When BaPb6 (Cmcm) is calculated with vdW-DF2, the electronic DOS in a window of about ±0.4 eV centered on the Fermi energy is 0.494 states/eV per atom.